DFT results

At the transition-state theory on r²SCAN+rVV10 level, H2 adsorbed on a full inhibitor layer of diethyl sulfide (bound by Et2S → C2H5S* + C2H5*; 2.5 per nm²) on clean Ru(0001) surface (1.57 nm² of surface per supercell) (remark: this method missed its lab check on layers' densities and losses; a bond of the adsorbed molecule is much longer than in the gas; the reference surface relaxed to a lower form) shows a Arrhenius activation energy of molecular desorption (250 °C) of 0.52 eV, a log10 of the prefactor of molecular desorption in s⁻¹ (250 °C) of 14.5, a log10 of the rate constant of molecular desorption in s⁻¹ (150 °C) of 8.3, a log10 of the rate constant of molecular desorption in s⁻¹ (250 °C) of 9.5, a log10 of the rate constant of molecular desorption in s⁻¹ (350 °C) of 10.3 and a log10 of the rate constant of molecular desorption in s⁻¹ (450 °C) of 10.9.

At the transition-state theory on optB88-vdW//r²SCAN+rVV10 level, (cyclopentadienyl)tris(dimethylamido)hafnium adsorbed on a full inhibitor layer of (dimethylamino)dimethyl(octyl)silane (bound by SiMe2(nOct)(NMe2) + H* → SiC10H23* + C2H7N; 2.8 per nm²) on a-SiO2 with a surface OH coverage of 4.1 per nm² (1.45 nm² of surface per supercell) (remark: not checked against measurements; one patch of a glass that a learned potential made; the slab has a lower form; with estimated vibrations) shows a Arrhenius activation energy of molecular desorption (250 °C) of 1.33 eV, a log10 of the rate constant of molecular desorption in s⁻¹ (150 °C) of 3.3, a log10 of the rate constant of molecular desorption in s⁻¹ (250 °C) of 6.3 and a log10 of the rate constant of molecular desorption in s⁻¹ (350 °C) of 8.4.

At the transition-state theory on rev-vdW-DF2//r²SCAN+rVV10 level, HfCl4 adsorbed on GaN(0001) slab in which three of every four top gallium atoms carry OH and the fourth carries H2O (1.05 nm² of surface per supercell) (remark: not checked against measurements; includes a surface proton's move; the polar slab has an unscreened field; the slab has a lower form) shows a Arrhenius activation energy of molecular desorption (250 °C) of 1.60 eV, a log10 of the rate constant of molecular desorption in s⁻¹ (150 °C) of -0.3, a log10 of the rate constant of molecular desorption in s⁻¹ (250 °C) of 3.4, a log10 of the rate constant of molecular desorption in s⁻¹ (350 °C) of 5.9 and a log10 of the rate constant of molecular desorption in s⁻¹ (450 °C) of 7.6.

At the transition-state theory on optB88-vdW//r²SCAN+rVV10 level, MoCl5 adsorbed on a full inhibitor layer of (dimethylamino)trimethylsilane (bound by SiMe3(NMe2) + F* → C2H6N* + SiC3H9F; 2.5 per nm²) on fluorine-functionalized amorphous HfO2 at a coverage of 6.7 F/nm² (1.19 nm² of surface per supercell) (remark: not checked against measurements; one patch of a glass that a learned potential made; the slab has a lower form; with estimated vibrations) shows a Arrhenius activation energy of molecular desorption (400 °C) of 0.92 eV, a log10 of the rate constant of molecular desorption in s⁻¹ (250 °C) of 7.6, a log10 of the rate constant of molecular desorption in s⁻¹ (400 °C) of 9.6 and a log10 of the rate constant of molecular desorption in s⁻¹ (550 °C) of 10.9.

According to transition-state theory on optB88-vdW//r²SCAN+rVV10, bis(cyclopentadienyl)ruthenium adsorbed on Si(100)-(2×1) with one Si–NH2 and one Si–H per dimer and all Si–NH2 sites along the same edge of the row (1.18 nm² of surface per supercell) (remark: not checked against measurements) has a Arrhenius activation energy of molecular desorption (250 °C) of 0.66 eV, a log10 of the rate constant of molecular desorption in s⁻¹ (150 °C) of 8.6, a log10 of the rate constant of molecular desorption in s⁻¹ (250 °C) of 10.1, a log10 of the rate constant of molecular desorption in s⁻¹ (350 °C) of 11.1 and a log10 of the rate constant of molecular desorption in s⁻¹ (450 °C) of 11.8.

At the transition-state theory on r²SCAN+rVV10 level, tricarbonyl(trimethylenemethane)ruthenium adsorbed on a full inhibitor layer of octylphosphonic acid (bound by OctPO3H2 + NH2* → PC8H18O3* + NH3; 4.3 per nm²), less one molecule per cell, on a-Si3N4 surface bearing 4.3 NH2 groups and 4.3 NH groups per nm² (1.16 nm² of surface per supercell) (remark: not checked against measurements; energies may be too low, as the slab itself rearranged; one patch of a glass that a learned potential made; the reference layer relaxed to a lower form; the slab has a lower form; with estimated vibrations) shows a Arrhenius activation energy of molecular desorption (250 °C) of 0.58 eV, a log10 of the prefactor of molecular desorption in s⁻¹ (250 °C) of 17.6, a log10 of the rate constant of molecular desorption in s⁻¹ (150 °C) of 10.6, a log10 of the rate constant of molecular desorption in s⁻¹ (250 °C) of 11.9 and a log10 of the rate constant of molecular desorption in s⁻¹ (350 °C) of 12.8.

At the transition-state theory on r²SCAN+rVV10 level, MoCl5 adsorbed on a full inhibitor layer of aniline (bound by aniline → C6H6N* + H*; 3.6 per nm²) on bare CoSi2(111), ending in a Si-Co-Si trilayer (1.10 nm² cell) (remark: not checked against measurements; the adsorbed precursor is ionized, so this holds only at about one per cell; with estimated vibrations) shows a Arrhenius activation energy of molecular desorption (400 °C) of 1.02 eV, a log10 of the prefactor of molecular desorption in s⁻¹ (400 °C) of 16.8, a log10 of the rate constant of molecular desorption in s⁻¹ (250 °C) of 7.0, a log10 of the rate constant of molecular desorption in s⁻¹ (400 °C) of 9.2 and a log10 of the rate constant of molecular desorption in s⁻¹ (550 °C) of 10.6.

According to transition-state theory on optB88-vdW//r²SCAN+rVV10, bis(1-dimethylamino-2-propoxo)copper adsorbed on clean (100)-oriented TiN surface (1.78 nm² of surface per supercell) (remark: not checked against measurements; the adsorbed molecule has a nearly broken bond) has a Arrhenius activation energy of molecular desorption (250 °C) of 4.28 eV, a log10 of the rate constant of molecular desorption in s⁻¹ (150 °C) of -31.0, a log10 of the rate constant of molecular desorption in s⁻¹ (250 °C) of -21.2, a log10 of the rate constant of molecular desorption in s⁻¹ (350 °C) of -14.6 and a log10 of the rate constant of molecular desorption in s⁻¹ (450 °C) of -9.9.

According to transition-state theory on optB88-vdW//r²SCAN+rVV10, HfCl4 adsorbed on a full inhibitor layer of aniline (bound by aniline → C6H6N* + ½ H2; 2.7 per nm²), less one molecule per cell, on bare W(110) (1.48 nm² cell) (remark: not checked against measurements; with estimated vibrations) has a Arrhenius activation energy of molecular desorption (250 °C) of 2.27 eV, a log10 of the rate constant of molecular desorption in s⁻¹ (150 °C) of -8.7, a log10 of the rate constant of molecular desorption in s⁻¹ (250 °C) of -3.5 and a log10 of the rate constant of molecular desorption in s⁻¹ (350 °C) of 0.0.

According to transition-state theory on r²SCAN+rVV10, MoF6 adsorbed on a full inhibitor layer of aniline (bound by aniline → C6H6N* + ½ H2; 2.6 per nm²) on clean Mo(110) surface (1.54 nm² of surface per supercell) (remark: not checked against measurements; each molecule is taken to wait as the bound ion; the adsorbed precursor is ionized, so this holds only at about one per cell; with estimated vibrations) has a Arrhenius activation energy of molecular desorption (400 °C) of 1.97 eV, a log10 of the prefactor of molecular desorption in s⁻¹ (400 °C) of 15.3, a log10 of the rate constant of molecular desorption in s⁻¹ (250 °C) of -3.7, a log10 of the rate constant of molecular desorption in s⁻¹ (400 °C) of 0.6 and a log10 of the rate constant of molecular desorption in s⁻¹ (550 °C) of 3.3.

According to transition-state theory on rev-vdW-DF2//r²SCAN+rVV10, MoCl5 adsorbed on a full inhibitor layer of butanal (bound by butanal → C4H7O* + ½ H2; 5.4 per nm²) on bare Pt(111) (1.67 nm² cell) (remark: not checked against measurements; the adsorbed precursor is ionized, so this holds only at about one per cell; the reference layer relaxed to a lower form; with estimated vibrations) has a Arrhenius activation energy of molecular desorption (400 °C) of 0.62 eV, a log10 of the rate constant of molecular desorption in s⁻¹ (250 °C) of 10.9, a log10 of the rate constant of molecular desorption in s⁻¹ (400 °C) of 12.2 and a log10 of the rate constant of molecular desorption in s⁻¹ (550 °C) of 13.1.

According to transition-state theory on optB88-vdW//r²SCAN+rVV10, dicarbonyl(cyclopentadienyl)(ethyl)ruthenium adsorbed on clean Co(0001) surface (0.84 nm² of surface per supercell) (remark: not checked against measurements) has a Arrhenius activation energy of molecular desorption (250 °C) of 1.90 eV, a log10 of the rate constant of molecular desorption in s⁻¹ (150 °C) of -3.2, a log10 of the rate constant of molecular desorption in s⁻¹ (250 °C) of 1.2, a log10 of the rate constant of molecular desorption in s⁻¹ (350 °C) of 4.1 and a log10 of the rate constant of molecular desorption in s⁻¹ (450 °C) of 6.2.

According to transition-state theory on rev-vdW-DF2//r²SCAN+rVV10, MoO2Cl2 adsorbed on a full inhibitor layer of pyridine (bound by pyridine → C5H4N* + H*; 2.0 per nm²), less one molecule per cell, on amorphous MoO3 with 4.1 OH per nm² (a model of molybdenum's native oxide) (1.46 nm² cell) (remark: not checked against measurements; a better pose may have been missed; its electronic state is in doubt; one patch of a glass that a learned potential made; with estimated vibrations) has a Arrhenius activation energy of molecular desorption (400 °C) of 0.97 eV, a log10 of the rate constant of molecular desorption in s⁻¹ (250 °C) of 8.8, a log10 of the rate constant of molecular desorption in s⁻¹ (400 °C) of 10.9 and a log10 of the rate constant of molecular desorption in s⁻¹ (550 °C) of 12.2.

According to transition-state theory on r²SCAN+rVV10, bis(cyclopentadienyl)dimethylhafnium adsorbed on a full inhibitor layer of acetylacetone (enol) (bound by Hacac → C5H7O2* + ½ H2; 2.7 per nm²) on clean Cu(111) surface (1.48 nm² of surface per supercell) (remark: not checked against measurements; with estimated vibrations) has a Arrhenius activation energy of molecular desorption (250 °C) of 0.53 eV, a log10 of the prefactor of molecular desorption in s⁻¹ (250 °C) of 17.8, a log10 of the rate constant of molecular desorption in s⁻¹ (150 °C) of 11.5 and a log10 of the rate constant of molecular desorption in s⁻¹ (250 °C) of 12.7.

At the transition-state theory on optB88-vdW//r²SCAN+rVV10 level, HfCl4 adsorbed on a full inhibitor layer of pyridine (bound by pyridine → C5H4N* + H*; 3.8 per nm²), less one molecule per cell, on clean C54-TiSi2(001) (1.57 nm² of surface per supercell) (remark: not checked against measurements; the slab has a lower form; with estimated vibrations) shows a Arrhenius activation energy of molecular desorption (250 °C) of 1.82 eV, a log10 of the rate constant of molecular desorption in s⁻¹ (150 °C) of -4.1, a log10 of the rate constant of molecular desorption in s⁻¹ (250 °C) of 0.1 and a log10 of the rate constant of molecular desorption in s⁻¹ (350 °C) of 2.9.

At the transition-state theory on r²SCAN+rVV10 level, bis(ethylcyclopentadienyl)ruthenium adsorbed on a full inhibitor layer of pyridine (bound by pyridine → pyridine*; 1.9 per nm²) on disordered RuO2/Ru(0001) with 3.8 OH nm⁻², a stand-in for ruthenium's native oxide (1.57 nm² of surface per supercell) (remark: not checked against measurements; one patch of a glass that a learned potential made; the reference layer relaxed to a lower form; with estimated vibrations) shows a Arrhenius activation energy of molecular desorption (250 °C) of 1.05 eV, a log10 of the prefactor of molecular desorption in s⁻¹ (250 °C) of 18.2, a log10 of the rate constant of molecular desorption in s⁻¹ (150 °C) of 5.7, a log10 of the rate constant of molecular desorption in s⁻¹ (250 °C) of 8.1 and a log10 of the rate constant of molecular desorption in s⁻¹ (350 °C) of 9.7.

According to transition-state theory on rev-vdW-DF2//r²SCAN+rVV10, Mo(C6H6)2 adsorbed on clean c-TaN(100), distorted (1.54 nm² of surface per supercell) (remark: not checked against measurements; a lower, reacted state exists; a structure isn't fully relaxed; its electronic state is in doubt; the ideal slab's distortion is peculiar to this cell) has a Arrhenius activation energy of molecular desorption (250 °C) of 0.83 eV, a log10 of the rate constant of molecular desorption in s⁻¹ (150 °C) of 6.6, a log10 of the rate constant of molecular desorption in s⁻¹ (250 °C) of 8.6, a log10 of the rate constant of molecular desorption in s⁻¹ (350 °C) of 9.8 and a log10 of the rate constant of molecular desorption in s⁻¹ (450 °C) of 10.7.

According to transition-state theory on r²SCAN+rVV10, tricarbonyl(trimethylenemethane)ruthenium adsorbed on a full inhibitor layer of aniline (bound by aniline + OH* → C6H6N* + H2O; 4.3 per nm²) on amorphous InGaZnO4 with 6.9 OH per nm² (1.16 nm² cell) (remark: not checked against measurements; one patch of a glass that a learned potential made; the slab has a lower form; with estimated vibrations) has a Arrhenius activation energy of molecular desorption (250 °C) of 0.47 eV, a log10 of the prefactor of molecular desorption in s⁻¹ (250 °C) of 17.6, a log10 of the rate constant of molecular desorption in s⁻¹ (150 °C) of 11.9 and a log10 of the rate constant of molecular desorption in s⁻¹ (250 °C) of 13.0.